DFT results

CoPt3 (Pm-3m), Pd substituting for Co, 1 in 8
functional: PBEsol
remark: doubtful
total spin moment per cell: 21 μ_B

MnTi₂CrZr₂ (Cmcm, no. 63)
functional: PET-OMat-S (machine-learned potential)
remark: doubtful: the cell and its end members may not have kept one structure
excess enthalpy over a mechanical mixture of P63/mmc Zr₂CrMn₃ and P63/mmc Zr₂CrTi₃: -33.72 meV atom⁻¹

TiSc₄O₄Se₄ (C2/m, no. 12)
functional: MACE-MPA-0 (machine-learned potential)
E_form: -2.6 eV atom⁻¹

Al₃In₃P₄As₂ (P3m1, no. 156), neutral In vacancy (site 1 of 3), 36-atom supercell, referenced to the pure elements
functional: PBEsol
E_f: 3.9 eV

NaBaTa2O6 (Cmmm)
functional: r2SCAN+D3(BJ)
DOS within ~0.4 eV of E_F: 0.172 states/eV per atom

GaP (R-3m), neutral P vacancy, 28-atom cell, P-rich
functional: PBEsol+D3(BJ)
remark: doubtful: it includes the strain energy of another functional's geometry
E_f: 2.7 eV

CoFe₂ (112̄0) surface (P6̄m2, no. 187), 4.9 Å thick film
functional: r2SCAN
remark: doubtful
DOS within ~0.2 eV of E_F: 0.628 states/eV per atom
degree of spin polarisation around E_F: -40.77 %
largest on-site spin moment: 3.215 μ_B

Sc4RhInGa2 (R-3m), (10-10) surface, 6.8 Å film
functional: r2SCAN+SOC
DOS within ~0.2 eV of E_F: 0.660 states/eV per atom